r2SCAN + Kubo-Greenwood on PBEsol geometries run on orthorhombic rhodium monosilicide (RhSi) (space group Pnma), vacancies created by randomly removing Rh atoms, mean over directions with stationary atoms, defect-to-lattice-site ratio 3.0:100, or 6% of the rhodium positions (remark: not checked against measurements; the host has few or slow carriers, so it may be off severalfold) finished: residual resistivity = 235 μΩ cm, residual resistivity per defect concentration = 78 μΩ cm per % of sites
HSE06 on r2SCAN+rVV10 geometries run on a free-standing (010) film of 8 cation layers cut from monoclinic (P21/c) ZrO2, bare (remark: not checked against measurements) finished: surface energy (mean of both faces) = 1.32 J/m2, energy relative to the bulk monoclinic (P21/c) phase = 275.7 meV per cation, magnitude of the difference between its faces' vacuum levels = 0.00 eV